Simulation summary

Compound  Space group  Theory  Result
IrCu  Pm-3m  GGA-PBEsol  formation energy 0.32 eV per atom
SrPdCuGe2 (strontium palladium copper germanide)  I-4m2  DFT-LDA  mean density of states in a window of roughly ±0.2 eV centred on EF 0.469 states/eV per atom